* wurtzite Ga0.75Sc0.25N alloyed with Gd at 4.17% of the cation sites, zero external stress, single Ga34Sc12Gd2N48 SQS cell, concerted ferroelectric switching via layered hexagonal geometry: GGA-PBEsol ferroelectric polarization P_s along c, half of the total reversal 2P_s 117.6 μC cm⁻²
* N_O in amorphous In-Ga-Zn-O (In:Ga:Zn = 5:1:6), O site initially coordinated by four In (1.99, 2.19, 2.20, 2.24 Å), Fermi level at the CBM, chemical potentials from ½N2 and ½O2: r²SCAN (remark: a learned potential made the glass; not checked against measurements, and a related check on crystals missed; a single hole may be bound too weakly; one site in one model) formation energy at charge 0 4.67 eV
* interstitial Cu impurity in carbon-doped silicon oxide (SiCOH) with 2 CH3 per 3 Si, q = 0, average of the lowest-energy sites of the cells: HSE06 on r2SCAN geometries (remark: not checked against measurements; the glass is a bond-switching model) E_sol (ref. free Cu atom) 0.22 eV
* otherwise H-covered Si(001)-2×1, reaction SiCl3* + H* → SiCl2* + HCl(g) (elimination from an adsorbed fragment; the group's Cl leaves with the other site's H) at neighbouring atoms of two dimers in one row (Si-SiCl3 and Si-H), 2.36 nm² cell: r2SCAN+rVV10 (remark: the path's product lies well above the lowest) zero-point energy correction to the reaction energy to the separated products -0.09 eV
* the reaction cyclo[CH(O)CH2CH2CHCHCH2CH2CH]* → cyclo[CCH2CH2CH(O)CHCH2CH2CH]* + H* on Rh(111): rev-vdW-DF2 (remark: not checked against measurements) ΔE_r (each adsorbed species calculated separately) -0.45 eV
* a-In–Ga–Zn–O with cation ratio In:Ga:Zn = 2:2:1, O atom (neighbours In at 2.02 Å (which has 5 O), In at 2.06 Å (5 O), In at 2.32 Å (6 O)), sample 3, generated by quenching, no defect introduced: HSE06 ΔSCF on r2SCAN geometries (remark: not checked against measurements; a learned potential made the glass) oxygen 1s core-level binding energy minus its mean value in the film without defects -0.12 eV
* SiF2 adsorbed on monolayer MoS2 (freestanding), coverage 0.72 × 10¹⁴ cm⁻², molecular state: r2SCAN+rVV10 shortest Si(adsorbate)-S(surface) bond length 2.74 Å, maximum change in Si–F bond length upon adsorption 0.012 Å
* gas-phase reaction BH2(OiPr) → BH2 + OiPr: a collision-limit estimate on ωB97M-V//PBE0-D3(BJ) (remark: not checked against measurements) log10 of the upper limit to the high-pressure-limit rate constant (s⁻¹) at 200 °C -46.8, log10 of the upper limit to the high-pressure-limit rate constant (s⁻¹) at 300 °C -35.3, log10 of the upper limit to the high-pressure-limit rate constant (s⁻¹) at 400 °C -27.2